DFT results

| crystal | system | functional | remark | result |
|---|---|---|---|---|
| 2D NbOI₂ (monolayer, NbOI₂ prototype) | -2% strain along the halogen-bridge axis with the chain axis fixed, relaxed starting from the polar phase | r²SCAN | not checked against measurements | VBM relative to the vacuum level above -5.551 eV; conduction-band minimum (CBM) measured from the upper-surface vacuum level -4.343 eV |
| cassiterite (SnO₂) | Mo dopant on a Sn site, charge 0, spin 1, about C2h symmetry, nucleus: Mo with 6 O at 2.01 to 2.06 Å, part of the defect and with the most spin | HSE06 | transition-metal guests' couplings missed their lab check; the orbital term is left out, and may be large | smallest-magnitude principal value of the ⁹⁵Mo hyperfine tensor 49.5 MHz; ⁹⁵Mo HFC tensor principal component (intermediate in magnitude) 92.1 MHz; ⁹⁵Mo HFC tensor principal component (largest in magnitude) 93.4 MHz; core-polarization contribution to the isotropic ⁹⁵Mo hyperfine constant 18.1 MHz |